## TmCuPb (P6_3mc)
r²SCAN results
formation energy: -0.48 eV per atom